Relaxed structures from a DFT study of Mo(C6H6)2 adsorbed on bare W(110)

They can include metastable forms and reference structures, such as a clean host or a free molecule. Learned potentials proposed many of the starting structures, and made any amorphous part.

A slab (C12H12MoW64), relaxed in r2SCAN+rVV10 with the first 32 atoms held:
89
Lattice="10.9511 0 0 -3.6504 10.3248 0 0 0 28" pbc="T T F"
W 0.913 1.291 5
W 3.65 1.291 5
W 6.388 1.291 5
W 9.126 1.291 5
W 0 3.872 5
W 2.738 3.872 5
W 5.476 3.872 5
W 8.213 3.872 5
W -0.913 6.453 5
W 1.825 6.453 5
W 4.563 6.453 5
W 7.301 6.453 5
W -1.825 9.034 5
W 0.913 9.034 5
W 3.65 9.034 5
W 6.388 9.034 5
W 0 0 7.235
W 2.738 0 7.235
W 5.476 0 7.235
W 8.213 0 7.235
W -0.913 2.581 7.235
W 1.825 2.581 7.235
W 4.563 2.581 7.235
W 7.301 2.581 7.235
W -1.825 5.162 7.235
W 0.913 5.162 7.235
W 3.65 5.162 7.235
W 6.388 5.162 7.235
W -2.738 7.744 7.235
W 0 7.744 7.235
W 2.738 7.744 7.235
W 5.476 7.744 7.235
W 3.637 9.02 9.448
W 0.902 1.304 9.488
W 3.644 1.289 9.481
W 6.392 1.281 9.485
W 9.126 1.296 9.498
W 5.481 3.846 9.466
W -0.005 3.895 9.467
W 2.738 3.87 9.48
W 8.213 3.874 9.493
W 4.572 6.442 9.476
W -0.906 6.468 9.45
W 1.823 6.451 9.476
W 7.322 6.457 9.452
W -1.843 9.049 9.484
W 0.912 9.035 9.477
W 6.375 9.046 9.475
W 2.742 0.024 11.62
W 1.861 2.618 11.636
W 0.917 5.171 11.63
W 3.601 5.199 11.638
W -0.018 7.744 11.615
W 2.721 7.747 11.635
W 5.429 7.742 11.594
W 8.177 7.732 11.592
W 1.812 10.315 11.632
W -0.861 2.627 11.709
W 4.586 2.605 11.663
W 9.124 5.139 11.731
W 6.371 5.169 11.699
W 4.51 10.268 11.668
W 10.916 0.013 11.751
W 7.34 2.494 11.762
C 6.238 3.603 13.477
H -2.995 9.599 13.582
C 7.738 5.596 13.687
Mo 9.168 1.329 13.807
H 5.235 3.224 13.787
C 6.374 5.054 13.807
C 8.92 4.713 13.899
H 7.832 6.629 14.042
C 7.352 2.74 14.083
H 5.764 8.528 14.199
C 7.188 10.175 14.19
H -1.218 5.22 14.416
C 8.57 3.406 14.509
H 5.662 5.513 14.485
H 1.248 1.507 14.589
C 6.018 9.486 14.642
H 6.893 2.059 14.799
C 0.309 1.043 14.864
H 8.719 3.413 15.589
C 5.184 10.065 15.607
C -0.515 1.582 15.851
H 4.256 9.579 15.88
C 9.206 0.969 16.19
H -0.245 2.524 16.31
H 8.546 1.452 16.899

A slab (C12H12MoW64), relaxed in r2SCAN+rVV10 with the first 32 atoms held:
89
Lattice="10.9511 0 0 -3.6504 10.3248 0 0 0 28" pbc="T T F"
W 0.913 1.291 5
W 3.65 1.291 5
W 6.388 1.291 5
W 9.126 1.291 5
W 0 3.872 5
W 2.738 3.872 5
W 5.476 3.872 5
W 8.213 3.872 5
W -0.913 6.453 5
W 1.825 6.453 5
W 4.563 6.453 5
W 7.301 6.453 5
W -1.825 9.034 5
W 0.913 9.034 5
W 3.65 9.034 5
W 6.388 9.034 5
W 0 0 7.235
W 2.738 0 7.235
W 5.476 0 7.235
W 8.213 0 7.235
W -0.913 2.581 7.235
W 1.825 2.581 7.235
W 4.563 2.581 7.235
W 7.301 2.581 7.235
W -1.825 5.162 7.235
W 0.913 5.162 7.235
W 3.65 5.162 7.235
W 6.388 5.162 7.235
W -2.738 7.744 7.235
W 0 7.744 7.235
W 2.738 7.744 7.235
W 5.476 7.744 7.235
W 7.302 6.47 9.445
W 0.9 1.278 9.456
W 3.633 1.287 9.472
W 6.369 1.302 9.487
W 9.119 1.286 9.464
W 0.007 3.867 9.466
W 2.749 3.873 9.515
W 5.449 3.864 9.475
W 8.21 3.869 9.462
W 1.841 6.444 9.5
W -0.907 6.453 9.459
W 4.571 6.454 9.486
W -1.823 9.033 9.475
W 0.911 9.037 9.476
W 3.653 9.039 9.483
W 6.381 9.037 9.481
W 2.744 0.005 11.635
W 5.459 0.019 11.636
W -0.912 2.598 11.647
W 7.348 2.56 11.628
W -1.806 5.194 11.582
W 6.406 5.182 11.629
W -2.719 7.752 11.607
W 0.004 7.763 11.637
W 2.717 7.782 11.643
W 4.556 10.316 11.646
W 7.295 10.302 11.607
W 1.818 2.534 11.66
W 0.916 5.202 11.684
W 5.456 7.741 11.675
W 4.55 2.594 11.83
W 3.62 5.228 11.851
C 6.256 3.519 13.476
C 5.315 5.802 13.518
H 9.992 2.632 13.728
H 7.156 2.878 13.713
C 6.522 4.96 13.717
H 5.446 6.86 13.842
Mo 2.179 3.838 13.884
C 4.998 2.943 14.017
H -0.657 5.114 14.124
C -0.032 3.016 14.221
C 4.04 5.23 14.179
H 7.299 5.264 14.411
H 5.118 1.974 14.495
H 0.772 1.036 14.574
C 0.041 4.406 14.561
C 0.827 2.081 14.848
C 4.174 3.901 14.752
H 3.606 5.985 14.831
C 0.889 4.824 15.609
C 1.737 2.529 15.813
H 4.171 3.81 15.836
H 0.916 5.869 15.89
C 1.723 3.89 16.227
H 2.435 1.835 16.261
H 2.428 4.223 16.978

A slab (C12H12MoW64), relaxed in rev-vdW-DF2 with the first 32 atoms held:
89
Lattice="10.9873 0 0 -3.6624 10.3589 0 0 0 28.0924" pbc="T T F"
W 0.916 1.295 5.016
W 3.662 1.295 5.016
W 6.409 1.295 5.016
W 9.156 1.295 5.016
W 0 3.885 5.016
W 2.747 3.885 5.016
W 5.494 3.885 5.016
W 8.24 3.885 5.016
W -0.916 6.474 5.016
W 1.831 6.474 5.016
W 4.578 6.474 5.016
W 7.325 6.474 5.016
W -1.831 9.064 5.016
W 0.916 9.064 5.016
W 3.662 9.064 5.016
W 6.409 9.064 5.016
W 0 0 7.259
W 2.747 0 7.259
W 5.494 0 7.259
W 8.24 0 7.259
W -0.916 2.59 7.259
W 1.831 2.59 7.259
W 4.578 2.59 7.259
W 7.325 2.59 7.259
W -1.831 5.179 7.259
W 0.916 5.179 7.259
W 3.662 5.179 7.259
W 6.409 5.179 7.259
W -2.747 7.77 7.259
W 0 7.77 7.259
W 2.747 7.77 7.259
W 5.494 7.77 7.259
W 0.904 1.309 9.516
W 3.658 1.296 9.51
W 6.414 1.286 9.514
W 9.155 1.3 9.528
W -0.007 3.909 9.496
W 2.745 3.884 9.507
W 5.501 3.859 9.493
W 8.239 3.887 9.52
W -0.91 6.488 9.479
W 1.829 6.473 9.505
W 4.589 6.463 9.504
W 7.346 6.478 9.479
W 3.648 9.05 9.476
W -1.849 9.08 9.513
W 0.914 9.065 9.507
W 6.395 9.078 9.503
W 5.447 7.768 11.628
W 8.206 7.762 11.621
W 2.75 0.024 11.655
W -0.864 2.636 11.737
W 1.863 2.628 11.669
W 4.598 2.61 11.691
W 0.917 5.189 11.666
W 3.613 5.212 11.667
W 6.393 5.186 11.73
W -0.018 7.771 11.651
W 2.729 7.773 11.67
W 1.816 10.347 11.668
W 4.524 10.303 11.701
W 10.951 0.016 11.781
W 7.366 2.508 11.795
W 9.15 5.156 11.765
C 6.265 3.616 13.522
H -3.01 9.617 13.619
C 7.763 5.614 13.746
Mo 9.205 1.339 13.845
H 5.256 3.231 13.83
C 8.947 4.734 13.947
C 6.4 5.068 13.854
C 7.381 2.748 14.127
H 7.857 6.656 14.094
H 5.758 8.561 14.221
C 7.203 10.206 14.22
H -1.214 5.242 14.46
H 5.671 5.536 14.52
H 1.257 1.504 14.614
C 8.601 3.42 14.554
C 6.019 9.525 14.667
H 6.917 2.063 14.85
C 0.307 1.046 14.892
H 8.752 3.43 15.642
C 5.184 10.113 15.634
C -0.519 1.594 15.881
H 4.244 9.632 15.908
C 9.229 0.984 16.221
H -0.242 2.541 16.344
H 8.564 1.476 16.931

A slab (C12H12MoW64), relaxed in vdW-DF2 with the first 32 atoms held:
89
Lattice="11.2424 0 0 -3.7475 10.5994 0 0 0 28.7448" pbc="T T F"
W 0.937 1.325 5.133
W 3.747 1.325 5.133
W 6.558 1.325 5.133
W 9.369 1.325 5.133
W 0 3.975 5.133
W 2.811 3.975 5.133
W 5.622 3.975 5.133
W 8.431 3.975 5.133
W -0.937 6.625 5.133
W 1.873 6.625 5.133
W 4.684 6.625 5.133
W 7.495 6.625 5.133
W -1.874 9.274 5.133
W 0.937 9.274 5.133
W 3.747 9.274 5.133
W 6.558 9.274 5.133
W 0 0 7.428
W 2.811 0 7.428
W 5.622 0 7.428
W 8.431 0 7.428
W -0.937 2.65 7.428
W 1.873 2.65 7.428
W 4.684 2.65 7.428
W 7.495 2.65 7.428
W -1.874 5.299 7.428
W 0.937 5.299 7.428
W 3.747 5.299 7.428
W 6.558 5.299 7.428
W -2.811 7.95 7.428
W 0 7.95 7.428
W 2.811 7.95 7.428
W 5.622 7.95 7.428
W 0.936 1.333 9.735
W 3.747 1.325 9.729
W 6.559 1.317 9.732
W 9.369 1.324 9.727
W 0.015 3.995 9.703
W 2.82 3.971 9.735
W 5.633 3.967 9.732
W 8.441 3.976 9.731
W -0.942 6.632 9.732
W 1.874 6.625 9.737
W 4.69 6.618 9.731
W 7.495 6.625 9.725
W -1.886 9.282 9.733
W 0.928 9.278 9.733
W 3.732 9.254 9.701
W 6.55 9.273 9.732
W 5.594 0 11.948
W -1.881 5.328 11.944
W 0.939 5.302 11.934
W 6.568 5.28 11.948
W 2.808 7.946 11.932
W 5.63 7.926 11.943
W 2.79 0.002 11.956
W 11.224 0.018 12.04
W 1.904 2.648 11.954
W 4.706 2.646 11.955
W 7.518 2.635 12.034
W -0.909 2.691 11.977
W 3.751 5.296 11.951
W -2.819 7.971 11.951
W -0.005 7.954 11.953
W 4.659 10.566 11.969
Mo 9.381 1.326 13.904
H 7.128 4.824 14.941
H 8.906 6.359 15.74
C 6.923 5.509 15.757
H 5.449 9.22 15.849
H 3.342 10.549 15.909
C 10.493 0.35 16.014
C 8.046 0.448 15.995
H 4.869 4.89 15.963
C 5.489 10.295 15.956
H -3.585 10.371 15.968
C 8.099 1.861 16.104
H 7.186 2.441 16.127
C 10.545 1.758 16.179
H 0.259 2.259 16.236
C 9.352 2.509 16.23
C 7.929 6.371 16.211
H 9.392 3.586 16.331
C 5.649 5.543 16.337
C 7.663 7.262 17.258
C 5.383 6.437 17.382
H -2.802 7.929 17.613
H 4.397 6.468 17.83
C 6.391 7.293 17.844
H 6.184 7.986 18.652
